DFT results

HfWO4 (space group I41md), (110) surface, 9.6 Å film by r2SCAN -> E_surf 1.37 J/m^2